Computed values

PBEsol+D3(BJ) run on trigonal Br2 Cl1 Cs3 (space group P-3m1, No. 164), (10-10) face, 13.0-Å-thick slab (remark: doubtful: it includes the strain energy of another functional's geometry) finished: surface energy = 0.4 J/m2
hybrid DFT (HSE06) run on Pt3Al (space group I4/mcm), Pb substituting for Al, 1 in 8 finished: substitution energy = 2.7 eV
DFT-LDA run on hexagonal niobium(IV) selenide (space group P6₃/mmc, No. 194), Br-for-Se substitution (Br_Se) (site 2 of 2), 1/32 substitution (remark: doubtful: the cells may differ in a second way, such as a distortion that only some of them made, so their differences needn't come from the stated change) finished: density of states within about 0.4 eV of the Fermi level = 0.576 states/eV per atom
DFT (r2SCAN) run on cubic Cu2 Ti1 (space group Fd-3m, No. 227), vanadium-for-Ti substitution, 1/8 substitution (remark: doubtful) finished: net spin moment of the cell = 15.93 μB
DFT (r2SCAN) run on C40 niobium disilicide, Cr-for-Nb substitution (Cr_Nb), 16.7% Cr doping finished: lattice constant a = 4.754 Å, lattice constant c = 6.527 Å, mean distance from the doped site to its 10 nearest neighbours = 2.641 Å, change in volume per atom = -3.027 %
DFT (PBEsol) run on monoclinic Au1 Nb1 Zr6 (space group C2/m, No. 12), In-for-Au substitution (In_Au), 1/4 substitution (remark: doubtful) finished: substitution energy = 0.2 eV
RPA@r²SCAN run on monoclinic B4 Cr1 Mo3 (space group Cm, No. 8) finished: energy of mixing from CrB and MoB in the Cmcm structure = 16.90 meV/atom
HSEsol run on L12 CrPt3 (space group Pm-3m), Ag substituting for Pt, 1 in 24 finished: density of states within about 0.4 eV of the Fermi level = 0.688 states/eV per atom, spin polarisation near the Fermi level = 28.86 %, net spin moment of the cell = 25.95 μB, largest spin moment on one atom = 3.430 μB